Computed values

(0001) Ta3NiS6 surface [P6322, #182], terminated by half a plane of Ni, with 3 S beneath; r2SCAN; μ_loc (topmost Ni atoms): 0.75 μB
(10-10) GaMnLa3S7 surface [P63, #173], S-terminated, with S and La beneath; r2SCAN; μ_loc (topmost Mn atoms): 4.20 μB